| Compound | Symmetry | Method | N(E_F) including spin-orbit coupling [per eV per atom] |
|---|---|---|---|
| Sc2RuIrGa4 | No. 38 | DFT (r2SCAN) | 0.60 |
| Ni6PdPt | No. 123 | DFT (r2SCAN) | 1.26 |
| Hf3Zr2Sn | Cmmm | DFT (r2SCAN) | 0.66 |
| Bi7Sb5 | Cm | r2SCAN+rVV10 | 0.03 |